First-principles data

1. AgCrO4 (P21/c): r²SCAN shifted to the HSE06 gap absorption coefficient at 589 nm from direct transitions 22 per μm